Simulation summary

| compound | space group | case | method | magnetic moment of Na in the lowest-energy state [μ_B] | defect relaxation volume in the ground state [Å³] | closest Na-Hf contact in the lowest-energy structure [Å] |
|---|---|---|---|---|---|---|
| Hf | P6₃/mmc | vacancy-mediated Na diffusion, substitutional on the Hf site, paired with V_Hf | r2SCAN meta-GGA | 0 | -5.9 | 3.10 |